[a mean-field microkinetic model on optB88-vdW//rev-vdW-DF2 (worse than guessing on published processes)] thermal ALD of Ru on Ru(10-11) from Ru(Me-amd)2(CO)2, then O3, doses: 10 Pa for 2 s then 100 Pa for 10 s, with 5 s purges, Me-amd: N,N'-dimethylacetamidinate (remark: this model missed its lab check; the precursor already loosens a ligand as it lands; the model has no sink for the precursor's carbon, so any that stays limits growth; saturation is unsure, as dense layers rebuild the surface; no growth of Ru, with solid RuO2 favoured; that may be false, as this functional puts deposition too far uphill): net Ru deposition per ALD cycle at 100 °C = 0.00 atoms/nm², net Ru deposition per ALD cycle at 200 °C = 0.00 atoms/nm²